DFT results

Task: estimate the r2SCAN+rVV10 result for Sm2(C4O4)3·4H2O (P21/c).
Answer: formation energy -1.17 eV per atom

Task: estimate the r2SCAN meta-GGA result for CoSc₂Zn (No. 123).
Answer: formation energy -0.38 eV per atom

Task: estimate the r2SCAN+rVV10 result for PbBiO2(NO3) (Cm).
Answer: formation energy -1.02 eV per atom

Task: estimate the r2SCAN meta-GGA result for AlSi₂Ta₅ (No. 140).
Answer: formation energy -0.59 eV per atom

Task: estimate the r2SCAN+rVV10 result for Cs3Pm3NpS8 (R-3m).
Answer: formation energy -2.07 eV per atom

Task: estimate the r2SCAN+U+rVV10 result for Cl₈CsRb₂W (No. 2).
Answer: formation energy -1.59 eV per atom

Q: What does r2SCAN meta-GGA give for O₈Sr₃Ta₂ (No. 166)?
A: The formation energy is -3.21 eV per atom.

Task: estimate the r2SCAN meta-GGA result for Ga₂Pd₅Pt (No. 55).
Answer: formation energy -0.45 eV per atom

Task: estimate the r2SCAN meta-GGA result for RbMoO₃(IO₃) (rubidium molybdenyl iodate) (No. 33).
Answer: formation energy -1.50 eV per atom

Task: estimate the r2SCAN+rVV10 result for C₂₀H₁₈O (No. 2).
Answer: formation energy -0.07 eV per atom

Q: What does r2SCAN+U give for CsNp₂O₇ (No. 6)?
A: The formation energy is -2.61 eV per atom.

Task: estimate the r2SCAN meta-GGA result for LiCa2Fe2N3 (C2/c).
Answer: formation energy -0.76 eV per atom

Q: What does r2SCAN+U give for Rb₂Ni(SO₄)₂·6H₂O Tutton salt?
A: The formation energy is -1.43 eV per atom.

Task: estimate the r2SCAN+rVV10 result for Cl₇Cs₃Cu₂ (No. 68).
Answer: formation energy -1.63 eV per atom

Q: What does r2SCAN meta-GGA give for Al₃Pt₁₂W (No. 123)?
A: The formation energy is -0.61 eV per atom.

Task: estimate the r2SCAN meta-GGA result for ClCuGdO₆Se₂ (No. 2).
Answer: formation energy -1.56 eV per atom